{"formula": "silicon dangling bond backed by one germanium, one oxygen and one silicon atom near the interface of HfO2/SiO2 on Si0.75Ge0.25(001) strained to the silicon lattice", "case": "0.6 Å into the Si0.75Ge0.25 from interface 1, the upper (001) face of Si0.75Ge0.25 against SiO2, total charge 0, reaction: Si• + HF → Si-F + H", "xc": "HSE06", "remark": "one path at one site in one model; an end point may not be fully relaxed; not checked against measurements", "reaction energy referenced to isolated reactants, with the products fully separated [eV]": -0.01}
{"formula": "an As dangling bond (backed by two Ga and one Al) near the interface of Al2O3 on As-terminated GaAs(001)", "case": "1.0 Å into the GaAs from interface 2, the lower As-terminated (001) face of GaAs against Al2O3, total charge 0, reaction: As-H + HF → As-F + H2", "xc": "r2SCAN", "remark": "one path at one site in one model; an end point may not be fully relaxed; not checked against measurements", "reaction energy referenced to isolated reactants, with the products fully separated [eV]": -0.48}
{"formula": "a C dangling bond (backed by three Si) near the interface of SiO2 on the polar faces of 4H-SiC", "case": "0.8 Å into the 4H-SiC from interface 2, the C face, (000-1), of 4H-SiC against SiO2, total charge 0, reaction: C• + HCl → C-Cl + H", "xc": "r²SCAN+rVV10", "remark": "one path at one site in one model; not checked against measurements", "reaction energy referenced to isolated reactants, with the products fully separated [eV]": 2.60}
{"formula": "a Ge dangling bond (backed by two Ge and one Si) near the interface of SiO2 on relaxed Si0.25Ge0.75(001)", "case": "0.5 Å into the Si0.25Ge0.75 from interface 2, total charge 0, reaction: Ge• + HCl → Ge-Cl + H", "xc": "RPBE", "remark": "one path at one site in one model; not checked against measurements", "reaction energy referenced to isolated reactants, with the products fully separated [eV]": 1.76}
{"formula": "a Si dangling bond (backed by three Si) near the interface of HfSiO4 on Si(001)", "case": "0.6 Å into the Si from interface 1, the upper (001) face of Si against HfSiO4, total charge 0, reaction: Si• + HCl → Si-Cl + H", "xc": "r²SCAN+rVV10", "remark": "one path at one site in one model; not checked against measurements", "reaction energy referenced to isolated reactants, with the products fully separated [eV]": 0.84}
{"formula": "a Ge dangling bond (backed by three Ge) near the interface of GeO2 on Ge(001)", "case": "1.5 Å into the Ge from interface 2, total charge 0, reaction: Ge• + H2 → Ge-H + H", "xc": "r2SCAN", "remark": "one path at one site in one model; not checked against measurements", "reaction energy referenced to isolated reactants, with the products fully separated [eV]": 1.57}
{"formula": "In dangling bond (back-bonded to two P and one O) near the Al2O3/In-terminated InP(001) interface", "case": "0.5 Å into the InP from interface 1, the upper cation-terminated (001) face of InP against Al2O3, total charge 0, reaction: In• + HCl → In-Cl + H", "xc": "HSE06", "remark": "one path at one site in one model; not checked against measurements", "reaction energy referenced to isolated reactants, with the products fully separated [eV]": 0.72}
{"formula": "Si-centred dangling bond with mixed Si₂O back-bonding near SiO2 on Si-strained Si0.75Ge0.25(001)", "case": "0.7 Å into the Si0.75Ge0.25 from interface 2, total charge 0, reaction: Si• + HF → Si-F + H", "xc": "HISS", "remark": "one path at one site in one model; not checked against measurements", "reaction energy referenced to isolated reactants, with the products fully separated [eV]": 0.21}